Relaxed structures from a DFT study of Pd on Nb's site at the 1/2⟨111⟩ screw dislocation in Nb (Im-3m)

They can include metastable forms and reference structures, such as a clean host or a free molecule. Learned potentials proposed many of the starting structures, and made any amorphous part.

The defect in the dipole's cell (Nb404Pd), relaxed in PBEsol with the first 222 atoms held:
405
Lattice="20.0833 -20.8592 1.4861 20.0833 20.8592 -1.4861 0 0 8.5031" pbc="T T T"
Nb 34.175 3.365 -0.151
Nb 6.013 5.881 -0.106
Nb 15.473 -1.025 0.122
Nb 30.237 1.029 0.224
Nb 10.142 3.651 0.221
Nb 30.234 5.734 0.209
Nb 27.484 -3.616 0.392
Nb 11.457 -8.085 0.644
Nb 11.462 -3.385 0.558
Nb 32.935 1.031 0.701
Nb 8.775 1.329 0.714
Nb 36.821 3.387 0.676
Nb 4.669 3.598 0.686
Nb 26.17 -1.316 1.019
Nb 18.139 -1.093 1.017
Nb 32.847 5.721 0.962
Nb 8.76 5.883 1.038
Nb 22.065 -3.538 1.114
Nb 18.024 -5.757 1.225
Nb 31.607 -1.334 1.165
Nb 7.447 -1.036 1.178
Nb 18.022 -15.104 1.255
Nb 22.016 -12.722 1.275
Nb 18.009 -10.43 1.293
Nb 22.019 -8.134 1.258
Nb 26.105 -5.878 1.344
Nb 14.088 -3.372 1.294
Nb 28.92 3.38 1.321
Nb 26.103 -10.428 1.428
Nb 14.072 -8.076 1.438
Nb 14.071 -12.788 1.451
Nb 35.56 1.017 1.526
Nb 3.401 1.272 1.47
Nb 10.148 -5.739 1.67
Nb 30.24 -3.655 1.658
Nb 10.145 -1.034 1.655
Nb 7.389 3.617 1.793
Nb 20.811 -1.182 1.946
Nb 31.551 3.379 1.945
Nb 20.809 -19.681 2.008
Nb 31.542 8.079 2.007
Nb 20.682 -5.812 2.14
Nb 24.762 -3.595 2.12
Nb 16.736 -3.391 2.119
Nb 28.871 -1.329 2.136
Nb 12.847 -1.041 2.131
Nb 20.678 -15.047 2.173
Nb 20.67 -10.429 2.211
Nb 16.691 -12.777 2.273
Nb 24.733 -12.705 2.3
Nb 24.736 -8.151 2.282
Nb 16.692 -8.084 2.259
Nb 12.761 -5.727 2.421
Nb 38.224 1.089 2.424
Nb 6.077 1.315 2.434
Nb 12.764 -10.432 2.472
Nb 28.852 -5.884 2.488
Nb 27.535 1.036 2.581
Nb 11.511 1.324 2.578
Nb 34.175 3.365 2.683
Nb 6.013 5.881 2.729
Nb 8.831 -3.384 2.768
Nb 23.49 -1.273 2.89
Nb 19.394 -3.457 3.008
Nb 15.473 -1.025 2.956
Nb 30.234 5.734 3.043
Nb 19.392 -17.403 3.054
Nb 19.336 -8.107 3.14
Nb 23.378 -5.862 3.127
Nb 30.237 1.029 3.058
Nb 10.142 3.651 3.055
Nb 15.39 -15.137 3.239
Nb 23.371 -14.994 3.162
Nb 19.334 -12.752 3.156
Nb 23.37 -10.428 3.205
Nb 15.388 -5.726 3.211
Nb 27.484 -3.616 3.227
Nb 15.38 -10.431 3.275
Nb 27.473 -12.699 3.39
Nb 27.478 -8.159 3.373
Nb 11.462 -3.385 3.392
Nb 11.457 -8.085 3.478
Nb 32.935 1.031 3.535
Nb 8.775 1.329 3.548
Nb 36.821 3.387 3.51
Nb 4.669 3.598 3.52
Nb 32.847 5.721 3.796
Nb 22.065 -3.538 3.949
Nb 26.17 -1.316 3.853
Nb 18.139 -1.093 3.851
Nb 8.76 5.883 3.872
Nb 22.059 -17.322 4
Nb 31.607 -1.334 3.999
Nb 7.447 -1.036 4.012
Nb 18.022 -15.104 4.089
Nb 22.016 -12.722 4.109
Nb 18.009 -10.43 4.128
Nb 22.019 -8.134 4.092
Nb 18.024 -5.757 4.059
Nb 14.088 -3.372 4.128
Nb 26.105 -5.878 4.179
Nb 28.92 3.38 4.155
Nb 14.071 -12.788 4.286
Nb 26.103 -10.428 4.262
Nb 14.072 -8.076 4.272
Nb 3.401 1.272 4.305
Nb 35.56 1.017 4.36
Nb 10.148 -5.739 4.504
Nb 30.24 -3.655 4.492
Nb 10.145 -1.034 4.489
Nb 7.389 3.617 4.627
Nb 20.809 -19.681 4.843
Nb 20.811 -1.182 4.78
Nb 31.551 3.379 4.78
Nb 31.542 8.079 4.841
Nb 20.678 -15.047 5.007
Nb 20.67 -10.429 5.046
Nb 20.682 -5.812 4.975
Nb 24.762 -3.596 4.954
Nb 16.736 -3.391 4.953
Nb 28.871 -1.329 4.97
Nb 12.847 -1.041 4.966
Nb 16.691 -12.777 5.107
Nb 24.733 -12.705 5.135
Nb 24.736 -8.151 5.116
Nb 16.692 -8.084 5.093
Nb 12.764 -10.432 5.306
Nb 28.852 -5.884 5.322
Nb 12.761 -5.727 5.255
Nb 38.224 1.089 5.258
Nb 6.077 1.315 5.268
Nb 27.535 1.036 5.416
Nb 11.511 1.324 5.412
Nb 34.175 3.365 5.518
Nb 8.831 -3.384 5.602
Nb 6.013 5.881 5.563
Nb 23.49 -1.273 5.725
Nb 19.394 -3.457 5.843
Nb 15.473 -1.025 5.79
Nb 19.392 -17.404 5.888
Nb 30.237 1.029 5.892
Nb 10.142 3.651 5.89
Nb 30.234 5.734 5.878
Nb 23.371 -14.994 5.996
Nb 19.334 -12.752 5.99
Nb 23.37 -10.427 6.039
Nb 19.336 -8.107 5.975
Nb 23.378 -5.862 5.961
Nb 15.388 -5.726 6.045
Nb 15.39 -15.137 6.073
Nb 15.38 -10.431 6.11
Nb 27.484 -3.616 6.061
Nb 27.473 -12.699 6.225
Nb 27.478 -8.159 6.207
Nb 11.462 -3.385 6.226
Nb 11.457 -8.085 6.313
Nb 36.821 3.387 6.344
Nb 32.935 1.031 6.37
Nb 8.775 1.329 6.382
Nb 4.669 3.598 6.355
Nb 32.847 5.721 6.63
Nb 26.17 -1.316 6.688
Nb 18.139 -1.093 6.686
Nb 8.76 5.883 6.706
Nb 22.059 -17.322 6.834
Nb 22.065 -3.538 6.783
Nb 31.607 -1.334 6.833
Nb 7.447 -1.036 6.847
Nb 18.022 -15.104 6.923
Nb 22.016 -12.722 6.943
Nb 22.019 -8.134 6.926
Nb 18.024 -5.757 6.894
Nb 18.009 -10.43 6.962
Nb 26.105 -5.878 7.013
Nb 14.088 -3.372 6.962
Nb 28.92 3.38 6.99
Nb 14.071 -12.788 7.12
Nb 26.103 -10.428 7.097
Nb 14.072 -8.075 7.106
Nb 3.401 1.272 7.139
Nb 35.56 1.017 7.195
Nb 10.148 -5.739 7.339
Nb 30.24 -3.655 7.327
Nb 10.145 -1.034 7.324
Nb 7.389 3.617 7.461
Nb 20.811 -1.182 7.614
Nb 31.551 3.379 7.614
Nb 20.809 -19.681 7.677
Nb 31.542 8.079 7.675
Nb 20.678 -15.047 7.841
Nb 20.682 -5.812 7.809
Nb 24.762 -3.595 7.789
Nb 16.736 -3.391 7.787
Nb 28.871 -1.329 7.804
Nb 12.847 -1.041 7.8
Nb 16.691 -12.777 7.942
Nb 20.67 -10.429 7.88
Nb 16.692 -8.084 7.927
Nb 24.733 -12.705 7.969
Nb 24.736 -8.151 7.951
Nb 12.764 -10.432 8.14
Nb 12.761 -5.727 8.089
Nb 38.224 1.089 8.092
Nb 6.077 1.315 8.103
Nb 28.852 -5.884 8.157
Nb 11.511 1.324 8.247
Nb 27.535 1.036 8.25
Nb 8.831 -3.384 8.437
Nb 23.49 -1.273 8.559
Nb 19.392 -17.403 8.723
Nb 19.394 -3.457 8.677
Nb 23.371 -14.994 8.831
Nb 19.334 -12.752 8.824
Nb 19.336 -8.107 8.809
Nb 23.378 -5.862 8.795
Nb 15.39 -15.137 8.907
Nb 15.38 -10.431 8.944
Nb 23.37 -10.427 8.874
Nb 15.388 -5.726 8.88
Nb 27.478 -8.159 9.042
Nb 27.473 -12.699 9.059
Nb 22.059 -17.322 9.669
Nb 20.987 17.395 -1.178
Nb 11.53 10.426 -0.654
Nb 27.611 10.428 -0.589
Nb 23.672 8.088 -0.376
Nb 15.661 8.154 -0.399
Nb 15.664 12.693 -0.416
Nb 23.673 12.763 -0.391
Nb 19.697 5.825 -0.259
Nb 19.71 10.424 -0.327
Nb 19.701 15.025 -0.29
Nb 23.644 3.391 -0.241
Nb 15.623 3.595 -0.239
Nb 19.572 1.181 -0.068
Nb 19.575 19.672 -0.131
Nb 10.149 8.155 0.206
Nb 36.982 -1.278 0.41
Nb 4.823 -1.022 0.352
Nb 26.301 8.075 0.444
Nb 14.273 10.423 0.445
Nb 26.301 12.78 0.431
Nb 14.283 5.876 0.536
Nb 26.293 3.369 0.585
Nb 22.36 5.746 0.648
Nb 18.372 8.146 0.633
Nb 22.351 10.425 0.594
Nb 18.374 12.702 0.616
Nb 22.361 15.105 0.618
Nb 18.325 17.311 0.714
Nb 31.625 -5.891 0.842
Nb 18.319 3.54 0.764
Nb 7.531 -5.727 0.919
Nb 22.243 1.089 0.862
Nb 14.214 1.313 0.86
Nb 35.717 -3.607 1.195
Nb 3.56 -3.396 1.202
Nb 28.921 8.08 1.237
Nb 12.91 8.156 1.34
Nb 12.914 12.693 1.322
Nb 24.979 10.427 1.447
Nb 12.898 3.614 1.488
Nb 24.989 5.727 1.503
Nb 17.007 10.424 1.504
Nb 24.987 15.127 1.474
Nb 17.013 5.873 1.591
Nb 21.043 8.098 1.567
Nb 21.044 12.752 1.553
Nb 17.019 14.974 1.557
Nb 10.146 -10.432 1.684
Nb 30.237 -8.16 1.674
Nb 20.989 3.458 1.702
Nb 20.991 17.394 1.656
Nb 24.908 1.021 1.756
Nb 16.893 1.271 1.824
Nb 34.375 -5.888 1.988
Nb 6.207 -3.373 2.03
Nb 11.534 5.882 2.226
Nb 11.533 10.425 2.183
Nb 27.615 10.427 2.24
Nb 34.307 -1.323 2.279
Nb 2.159 -1.094 2.29
Nb 27.618 5.725 2.293
Nb 15.656 8.153 2.431
Nb 15.659 12.693 2.413
Nb 23.673 12.765 2.438
Nb 28.857 -10.43 2.533
Nb 23.673 8.087 2.453
Pd 19.701 10.424 2.494
Nb 19.7 15.029 2.539
Nb 23.643 3.392 2.597
Nb 15.622 3.593 2.589
Nb 19.697 5.822 2.571
Nb 8.837 -8.084 2.708
Nb 19.574 19.673 2.704
Nb 19.571 1.182 2.767
Nb 32.994 -3.624 2.921
Nb 10.15 8.156 3.04
Nb 36.982 -1.278 3.244
Nb 4.822 -1.023 3.186
Nb 26.306 8.075 3.278
Nb 14.296 10.424 3.285
Nb 26.307 12.78 3.265
Nb 26.292 3.371 3.419
Nb 14.282 5.873 3.372
Nb 22.369 10.426 3.42
Nb 18.359 12.723 3.442
Nb 22.348 5.769 3.483
Nb 18.358 8.125 3.458
Nb 22.349 15.082 3.455
Nb 18.324 17.314 3.547
Nb 18.318 3.538 3.598
Nb 31.625 -5.89 3.677
Nb 22.241 1.091 3.695
Nb 14.212 1.311 3.696
Nb 7.532 -5.729 3.752
Nb 35.715 -3.605 4.024
Nb 3.56 -3.397 4.04
Nb 28.925 8.08 4.071
Nb 12.911 8.157 4.174
Nb 12.915 12.693 4.157
Nb 12.897 3.611 4.322
Nb 24.987 5.729 4.336
Nb 17.032 10.423 4.332
Nb 25.007 10.427 4.277
Nb 24.986 15.124 4.308
Nb 16.999 5.849 4.427
Nb 21.034 8.117 4.395
Nb 21.034 12.733 4.38
Nb 17.005 14.998 4.393
Nb 10.15 -10.432 4.52
Nb 30.238 -8.161 4.507
Nb 20.987 3.461 4.537
Nb 20.99 17.391 4.492
Nb 24.907 1.023 4.591
Nb 16.893 1.269 4.658
Nb 34.373 -5.886 4.823
Nb 6.206 -3.374 4.864
Nb 11.531 10.426 5.014
Nb 34.305 -1.32 5.115
Nb 2.157 -1.097 5.123
Nb 27.617 5.726 5.127
Nb 11.534 5.881 5.061
Nb 27.614 10.428 5.078
Nb 15.664 12.692 5.241
Nb 23.674 8.093 5.283
Nb 15.662 8.154 5.258
Nb 19.709 10.425 5.324
Nb 23.674 12.759 5.269
Nb 28.857 -10.43 5.368
Nb 23.643 3.392 5.427
Nb 15.621 3.592 5.427
Nb 19.696 5.825 5.4
Nb 19.7 15.025 5.368
Nb 8.84 -8.084 5.542
Nb 19.573 19.673 5.539
Nb 19.57 1.181 5.601
Nb 32.993 -3.621 5.756
Nb 10.15 8.156 5.874
Nb 4.821 -1.026 6.021
Nb 36.982 -1.277 6.078
Nb 26.305 8.071 6.113
Nb 14.277 10.423 6.127
Nb 26.305 12.784 6.099
Nb 14.279 5.877 6.205
Nb 26.293 3.37 6.252
Nb 22.359 5.749 6.328
Nb 18.369 8.143 6.294
Nb 22.353 10.425 6.258
Nb 18.372 12.704 6.277
Nb 22.362 15.103 6.3
Nb 18.319 3.541 6.434
Nb 18.325 17.31 6.383
Nb 31.625 -5.889 6.512
Nb 22.242 1.09 6.529
Nb 14.212 1.31 6.53
Nb 7.532 -5.729 6.587
Nb 35.714 -3.603 6.861
Nb 3.561 -3.396 6.871
Nb 28.924 8.08 6.907
Nb 12.913 8.156 7.007
Nb 12.917 12.693 6.99
Nb 25.007 10.427 7.101
Nb 24.987 15.124 7.141
Nb 12.899 3.612 7.157
Nb 24.989 5.73 7.169
Nb 17 5.854 7.249
Nb 21.035 8.115 7.235
Nb 17.026 10.423 7.171
Nb 21.037 12.735 7.219
Nb 17.008 14.994 7.215
Nb 30.237 -8.161 7.341
Nb 10.15 -10.432 7.353
Nb 24.909 1.02 7.425
Nb 20.985 3.457 7.372
Nb 16.892 1.27 7.493
Nb 34.371 -5.888 7.656
Nb 6.206 -3.373 7.698
Nb 34.305 -1.32 7.95
Nb 11.533 5.882 7.894
Nb 2.158 -1.095 7.957
Nb 27.617 5.724 7.963
Nb 28.855 -10.431 8.202
Nb 8.84 -8.084 8.379
Nb 32.994 -3.623 8.592

The defect in the perfect supercell (Nb215Pd), relaxed in PBEsol with the first 36 atoms held:
216
Lattice="21.3781 0 -0.9448 12.0252 20.8283 0 0 0 8.5031" pbc="T T T"
Nb 8.017 9.257 0
Nb 12.025 11.571 0
Nb 24.05 13.886 0
Nb 20.042 16.2 0
Nb 10.689 9.257 0.945
Nb 6.681 11.571 0.945
Nb 18.706 13.886 0.945
Nb 22.714 16.2 0.945
Nb 9.353 6.943 1.89
Nb 9.353 11.571 1.89
Nb 21.378 13.886 1.89
Nb 21.378 18.514 1.89
Nb 8.017 9.257 2.834
Nb 12.025 11.571 2.834
Nb 24.05 13.886 2.834
Nb 20.042 16.2 2.834
Nb 10.689 9.257 3.779
Nb 6.681 11.571 3.779
Nb 18.706 13.886 3.779
Nb 22.714 16.2 3.779
Nb 9.353 6.943 4.724
Nb 9.353 11.571 4.724
Nb 21.378 13.886 4.724
Nb 21.378 18.514 4.724
Nb 8.017 9.257 5.669
Nb 12.025 11.571 5.669
Nb 24.05 13.886 5.669
Nb 20.042 16.2 5.669
Nb 10.689 9.257 6.614
Nb 6.681 11.571 6.614
Nb 18.706 13.886 6.614
Nb 22.714 16.2 6.614
Nb 9.353 6.943 7.558
Nb 9.353 11.571 7.558
Nb 21.378 13.886 7.558
Nb 21.378 18.514 7.558
Nb 8.013 0.001 -0.001
Nb 16.046 0.007 0.001
Nb 3.988 2.315 0
Nb 12.031 2.314 0.006
Pd 20.042 2.314 0
Nb 8.014 4.629 0
Nb 16.046 4.622 0
Nb 24.037 4.621 -0.001
Nb 12.029 6.94 0.002
Nb 20.043 6.928 -0.001
Nb 16.037 9.254 -0.004
Nb 24.048 9.254 0.002
Nb 20.043 11.568 0
Nb 8.019 13.887 0.001
Nb 16.033 13.885 -0.002
Nb 12.025 16.204 -0.002
Nb 28.061 16.203 -0.003
Nb 16.029 18.517 -0.003
Nb 24.054 18.516 0.001
Nb 32.067 18.529 0
Nb 2.66 0.006 0.944
Nb 10.692 0 0.944
Nb 6.676 2.314 0.938
Nb 14.718 2.313 0.944
Nb 10.693 4.628 0.945
Nb 18.704 4.633 0.948
Nb 6.677 6.941 0.944
Nb 14.703 6.94 0.947
Nb 22.705 6.927 0.94
Nb 18.706 9.253 0.946
Nb 14.699 11.572 0.947
Nb 22.712 11.569 0.944
Nb 10.688 13.889 0.945
Nb 26.723 13.886 0.946
Nb 14.694 16.203 0.949
Nb 30.731 16.204 0.947
Nb 18.703 18.517 0.943
Nb 26.726 18.517 0.948
Nb 18.703 -0.001 0.952
Nb 5.341 0.002 1.889
Nb 13.369 0.002 1.89
Nb 21.37 0.013 1.878
Nb 1.339 2.312 1.894
Nb 9.357 2.315 1.89
Nb 17.388 2.314 1.881
Nb 5.34 4.626 1.888
Nb 13.37 4.625 1.89
Nb 21.369 4.613 1.878
Nb 17.368 6.948 1.894
Nb 25.381 6.937 1.887
Nb 21.377 9.249 1.887
Nb 5.343 9.253 1.888
Nb 13.363 9.257 1.888
Nb 17.371 11.572 1.889
Nb 25.385 11.569 1.888
Nb 13.358 13.887 1.889
Nb 17.368 16.204 1.889
Nb 25.387 16.201 1.89
Nb 13.351 18.53 1.885
Nb 29.394 18.509 1.894
Nb 8.018 0.001 2.832
Nb 16.049 0.007 2.83
Nb 4.014 2.314 2.834
Nb 12.029 2.313 2.835
Nb 20.042 2.312 2.826
Nb 8.018 4.628 2.833
Nb 16.051 4.619 2.83
Nb 24.036 4.618 2.827
Nb 12.031 6.941 2.836
Nb 20.041 6.925 2.828
Nb 16.036 9.255 2.832
Nb 24.047 9.252 2.831
Nb 20.042 11.568 2.834
Nb 8.016 13.886 2.835
Nb 16.032 13.889 2.835
Nb 12.023 16.208 2.833
Nb 28.061 16.204 2.835
Nb 16.028 18.519 2.832
Nb 24.056 18.515 2.835
Nb 32.067 18.531 2.83
Nb 2.658 0.008 3.772
Nb 10.69 -0.001 3.779
Nb 18.715 0.013 3.786
Nb 6.679 2.315 3.776
Nb 14.692 2.313 3.789
Nb 22.7 2.314 3.783
Nb 10.691 4.629 3.779
Nb 18.713 4.615 3.784
Nb 6.678 6.94 3.778
Nb 14.702 6.938 3.782
Nb 22.717 6.947 3.785
Nb 18.709 9.252 3.779
Nb 14.697 11.574 3.781
Nb 22.714 11.57 3.777
Nb 10.687 13.889 3.779
Nb 26.722 13.884 3.779
Nb 14.696 16.203 3.778
Nb 18.703 18.518 3.779
Nb 26.726 18.519 3.784
Nb 5.337 0.001 4.723
Nb 13.369 0 4.724
Nb 21.371 0.013 4.717
Nb 9.353 2.314 4.724
Nb 17.385 2.314 4.719
Nb 5.337 4.628 4.723
Nb 13.369 4.628 4.724
Nb 21.368 4.615 4.716
Nb 17.366 6.949 4.715
Nb 5.344 9.256 4.721
Nb 13.362 9.256 4.725
Nb 21.374 9.251 4.721
Nb 17.372 11.57 4.725
Nb 25.387 11.573 4.724
Nb 13.36 13.887 4.723
Nb 9.357 16.205 4.726
Nb 17.369 16.201 4.723
Nb 25.387 16.201 4.727
Nb 13.365 18.508 4.733
Nb 29.392 18.51 4.718
Nb 8.016 0 5.668
Nb 16.048 0.01 5.676
Nb 4.015 2.316 5.658
Nb 12.027 2.314 5.671
Nb 20.042 2.316 5.676
Nb 8.016 4.629 5.669
Nb 16.048 4.62 5.675
Nb 24.034 4.621 5.672
Nb 4.005 6.938 5.664
Nb 12.028 6.939 5.669
Nb 20.042 6.926 5.673
Nb 16.035 9.254 5.67
Nb 24.048 9.253 5.667
Nb 20.044 11.568 5.669
Nb 8.017 13.887 5.671
Nb 16.035 13.883 5.668
Nb 12.021 16.204 5.668
Nb 28.062 16.204 5.671
Nb 16.029 18.519 5.666
Nb 24.053 18.517 5.669
Nb 32.068 18.531 5.674
Nb 2.656 0.01 6.617
Nb 10.688 0.001 6.614
Nb 18.716 0.015 6.624
Nb 6.677 2.315 6.613
Nb 14.692 2.315 6.612
Nb 22.696 2.314 6.621
Nb 10.688 4.628 6.615
Nb 18.715 4.614 6.623
Nb 6.675 6.942 6.613
Nb 14.704 6.938 6.616
Nb 22.715 6.948 6.609
Nb 18.708 9.249 6.615
Nb 14.699 11.568 6.614
Nb 22.715 11.571 6.613
Nb 10.689 13.889 6.614
Nb 26.724 13.888 6.615
Nb 14.695 16.201 6.616
Nb 30.732 16.207 6.616
Nb 18.7 18.515 6.612
Nb 26.729 18.52 6.616
Nb 21.381 4.63 7.55
Nb 5.336 0.003 7.558
Nb 13.366 0.003 7.559
Nb 9.35 2.314 7.558
Nb 17.366 2.316 7.553
Nb 5.337 4.626 7.558
Nb 13.365 4.627 7.558
Nb 17.38 6.927 7.562
Nb 5.344 9.256 7.558
Nb 13.363 9.253 7.558
Nb 21.378 9.252 7.556
Nb 17.373 11.569 7.559
Nb 25.386 11.571 7.557
Nb 13.36 13.885 7.559
Nb 17.368 16.2 7.56
Nb 25.388 16.204 7.559
Nb 13.363 18.509 7.553
Nb 29.404 18.53 7.563
Nb 4.005 6.94 8.499
Nb 12.027 20.824 8.499
